Computed values

ωB97M-V//ωB97X-D3(BJ) run on gaseous GaH3(NH3), name: amminetrihydridogallium (remark: not checked against measurements; the ion is at best metastable) finished: VDE (anion optimizes to a loose complex of fragments) = 1.09 eV
r2SCAN meta-GGA run on a-InGaZnO₄, O atom (bonded to 1 In and 2 Ga; 2.64 Å from the defect) at interstitial H (charge -1; as H on metal; nearest metals Zn at 1.6 Å, Zn at 1.7 Å, Ga at 2.5 Å, Ga at 2.8 Å and In at 3.5 Å) (remark: such values missed their lab check; a learned potential made the glass; usually not the lowest form at this charge; includes a lasting rearrangement of the glass) finished: oxygen-17 quadrupolar coupling C_Q = 5.77 MHz, EFG asymmetry parameter η = 0.28
transition-state theory on HSE06-D3(BJ)//r2SCAN+rVV10 run on amorphous MoO3 with 4.1 OH per nm² (a model of molybdenum's native oxide), reaction O-H* + HfCl4 → O-HfCl3* + HCl at a full inhibitor layer of butylphosphonic acid (bound by BuPO3H2 + OH* → PC4H10O3* + H2O; 3.4 per nm²), less one molecule per cell,, 1.46 nm² cell, gas at 10 Pa (remark: not checked against measurements; a structure isn't fully relaxed; from a constrained structure, not a true saddle; one patch of a glass that a learned potential made; the reference layer relaxed to a lower form; with estimated vibrations) finished: log10 of the net rate per site in s⁻¹ at 150 °C, for this reaction in the absence of competing ones = 4.1, log10 of the net rate per site in s⁻¹ at 250 °C, for this reaction in the absence of competing ones = 4.1, log10 of the net rate per site in s⁻¹ at 350 °C, for this reaction in the absence of competing ones = 3.8
r2SCAN+rVV10//rev-vdW-DF2 run on *RuO₃ → *RuO₂ + *O over Ru(101̄1) (remark: this method puts whole depositions too far uphill) finished: surface reaction energy ΔE, each adsorbate in its own cell = -1.35 eV
CCSD(T)//ωB97X-D3(BJ) run on gas-phase electron-impact dissociative ionization e + TiO(OH) → TiO⁺ + OH + 2e (remark: not checked against measurements; some of this molecule's thresholds have a large triples correction) finished: reaction threshold energy from thermochemistry at 0 K = 11.55 eV
DFT (PBEsol) run on Nb3Rh [Pm-3n], r2SCAN structure finished: Fermi velocity averaged over the Fermi surface = 3.85 ×10⁵ m/s
RPBE on r2SCAN+rVV10 geometries run on parallel-plate capacitor of wurtzite-type Al₀.₆₇Sc₀.₃₃N(0001) with both Nb(110) plates grounded, 8 cation planes thick, ordered alloy with zigzag chains of the rarer cation, bcc Nb strained to fit the film, abrupt single-domain model (remark: not checked against measurements; the electrode is strained by up to 5.1%) finished: through-thickness electric field in the film (positive along P, negative against it) = 0.5 MV/cm
ωB97X-D3(BJ) run on gaseous ZnFBr⁺, doublet, cation of: bromofluorozinc finished: r(Zn-F) = 1.713 Å, r(Zn-Br) = 2.371 Å, Br-Zn-F bond angle = 180 °
r2SCAN meta-GGA run on amorphous In-Ga-Zn-O (In:Ga:Zn = 2:3:1), O atom (bonded to 2 In, 1 Ga and 1 Zn; 3.21 Å from the defect) at an O vacancy holding one H (charge -1; as H on metal; the missing O was bonded to 1 In and 2 Ga; nearest metals Ga at 2.0 Å, In at 2.1 Å, Ga at 2.2 Å, Ga at 2.6 Å and Ga at 3.4 Å) (remark: not checked against measurements; a learned potential made the glass; it may ionize in a larger cell; metals trap two of the electrons, and in HSE06 such forms are almost never as stable as charge +1; without the cell's charged background, about 0.2 eV higher per unit of positive charge; with the core hole its sign may differ) finished: O 1s BE shift (initial state only) vs. mean O BE of the defect-free film = 0.30 eV, initial-state O 1s core-level shift (CLS) from the same atom's binding energy in the pristine structure = -0.25 eV
r2SCAN+rVV10 run on Si(100)-2×1 with the dangling bond of every dimer atom saturated by one Cl, etch step (*Si)2SiCl2 + HF(g) → (*Si)SiCl2F + *SiH (HF breaking the Si-Si back bond; once the site has reacted with 1 Cl2), 1.18 nm² cell (remark: this method missed its lab check on barriers; includes the strain of a crowded layer) finished: activation energy from the adsorbed state = 1.15 eV, transition-state energy relative to the separated reactants = 0.95 eV, E_a,rev = 2.82 eV, overall reaction barrier, taken as the greatest climb from any state to one after it = 1.15 eV
rev-vdW-DF2 run on SiF on the Si-terminated (111) surface of CoSi₂ (remark: this method missed its lab check) finished: reaction energy to form it from the gases HF, SiH₄ and H₂ = -1.73 eV
ωB97M-V without VV10//ωB97X-D3(BJ) run on gaseous AlH2(NEtMe), name: (ethylmethylamido)dihydridoaluminium (remark: not checked against measurements) finished: static isotropic electronic polarizability α_iso = 11.5 Å^3